Calculated properties

With PBE, we obtain for Au3RbPBr [P3m1, No. 156] a formation energy of -0.36 eV/atom.